We ran r²SCAN on r²SCAN+rVV10 geometries on a freestanding (110)-oriented rutile GeO$_{2}$ (P42/mnm) film 4 cation layers thick (2×1 supercell, 2 HCl adsorbed on each surface per 36 Å² cell) (remark: not checked against measurements) and found that its surface energy σ (mean of both faces, relative to the crystal and free HCl at 0 K) is 0.14 J/m^2, its ΔE vs. bulk rutile (P42/mnm) + free HCl at 0 K is 37.6 meV per cation and its average adsorption energy E$_{ads}$ per HCl molecule, referenced to the clean slab (negative if favourable) is -1.143 eV. When an interstitial C atom in tantalum nitride (Ta$_{5}$N$_{6}$) (#193) (minimum-energy C_N kick-out configuration, C adjacent to 1 N, N host atoms displaced from lattice sites) is calculated with r²SCAN (remark: the real crystal is probably full of vacancies, unlike this ideal one; rough, from a coarse k-mesh), the defect relaxation volume is 7.1 Å^3. When interstitial molecular O$_{2}$ in amorphous In-Ga-Zn-O with In:Ga:Zn of 1:4:1 (relative to O$_{2}$ in the gas phase, for E$_{F}$ at the conduction band minimum) is calculated with DD-PBE0 (remark: a learned potential made the glass; not checked against measurements, and a related check on crystals missed; without dispersion), the standard deviation of the energy of formation at charge 0 across sites neighbouring voids is 0.41 eV, the standard deviation of the energy of formation at charge -1 across sites neighbouring voids is 0.36 eV and the standard deviation of the energy of formation at charge -2 across sites neighbouring voids is 0.21 eV. When Ru on the In site in c-diindium trioxide (charge +1, spin 1, on the In site with 6 O at a mean 2.18 Å, about Ci symmetry, nucleus: In with 6 O at 2.12 to 2.30 Å, 3.34 Å from the atom with the most spin, mean of 2 alike) is calculated with PBEsol on HSE06 geometries (remark: the isotropic part lacks core polarization), the ¹¹⁵In isotropic hyperfine constant is 107 MHz and the anisotropic ¹¹⁵In hyperfine interaction constant b (A∥ = a + 2b) is 3.94 MHz.